Simulation summary

crystal; space group; case; theory; remark; result; experiment
HfOsSb; F-43m; (100) surface; DFT-r2SCAN; -; work function 3.79 eV; -
A15 Mo₃Ge; -; -; DFT-r2SCAN; -; ΔE_f -0.16 eV per atom; formation enthalpy -21 kJ/mol, or -0.0544 eV/atom
La₃LuCu₂₈O₄₈; Fm-3, #202; -; r2SCAN+U; -; ΔE_f -0.97 eV per atom; -
GeTa2O6; Pnma; -; DFT-r2SCAN; -; ΔE_f -2.63 eV per atom; -
B1 columbium carbide; -; (100) facet; DFT-PBEsol; -; work function 3.77 eV; NbC (Fm-3m): work function 3.8 eV
Ba₃MoO₆; P2₁/c, #14; -; DFT-r2SCAN; -; bulk modulus 103 GPa; -
Mn₄AlGeC₂; P-6m2, #187; -; r2SCAN+rVV10; -; "density 6.43 g/cm^3; energy relative to competing phases 49 meV atom⁻¹; cohesive energy 4.78 eV per atom; density of states at the Fermi energy 0.44 per eV per atom"; -
GdMg₂Ir; Cmcm, #63; -; DFT-r2SCAN; -; ΔE_f -0.48 eV per atom; -
ErTaO4; C2/c; -; DD-r2SCANH; 4f levels left out; calculated energy band gap 6.66 eV; -
Pt2Au; P-3m1; (10-10) surface; RPBE; -; work function 5.36 eV; -
yttrium dodecaboride; Fm-3m, #225; (210) facet; r2SCAN+rVV10; -; surface formation energy 3.34 J/m^2; -
Pb₂InI₅; I4/mcm, #140; (001) facet; r2SCAN+rVV10; -; surface formation energy 0.17 J/m^2; -
Sr₂AgCd; Amm2, #38; -; DFT-r2SCAN; -; ΔE_f -0.30 eV per atom; -
lithium azide; C2/m, #12; -; DFT-HSE06; -; calculated energy band gap 5.04 eV; -
Cr3RhN; Pm-3m; (310) surface; DFT-PBEsol; -; surface formation energy 2.73 J/m^2; -
α-titanium(II) oxide; -; -; DFT-r2SCAN; the magnetic order is undecided; "maximum on-site magnetic moment 0.23 Bohr magnetons; spontaneous magnetization 0.00 T; abs(P(E_F)) 0.00 %; min(E_non-FM) − E_FM -3 meV per magnetic atom"; -
MgGa₂SnN₄; Pmn2₁, #31; -; DFT-HSE06; -; calculated energy band gap 2.57 eV; -
Sr₃LaNb₃O₁₂; R3, #146; -; DFT-r2SCAN; -; ΔE_f -3.28 eV per atom; -
PtSnO₄; I4₁md, #109; (100) facet; DFT-r2SCAN; -; surface formation energy 1.47 J/m^2; -
Ca2Cu2Ga; Immm; -; DFT-r2SCAN; -; bulk modulus 55 GPa; -
Ag₂SnSe₃; Cc, #9; -; r2SCAN+rVV10; -; bulk modulus 33 GPa; -
BaPb₃Te₄; R-3m, #166; -; r2SCAN+rVV10; -; mean atomic volume 36.4 Å^3/atom; -
C54 TiSi2; Fddd; dilute Ni solute; DFT-r2SCAN; -; "solution energy of Ni on the Si site 1.19 eV; solution energy of Ni on the Si site at saturation 2.30 eV; volume change per Ni atom substituting for Si 0.6 Å^3; E_b(Ni_Si–vacancy) 0.47 eV"; -
MnCo₂Ga₃; P-3m1, #164; -; DFT-r2SCAN; -; "maximum on-site magnetic moment 3.39 Bohr magnetons; spontaneous magnetization 0.77 T; abs(P(E_F)) 9 %; min(E_non-FM) − E_FM 18 meV per magnetic atom"; -